Computed values

Within DFT-r2SCAN, the W_Mo–F_Mo pair (with F off-center) in molybdenum (Mo) (space group #229) (108-site supercell, pair separation 4.17 Å, lattice-site separation 3.15 Å, no common host neighbors, F coordinated by 5 Mo) is found to have a minimum F-Mo distance of 2.18 angstrom and an offset Δr(F) from the lattice site of 1.05 angstrom.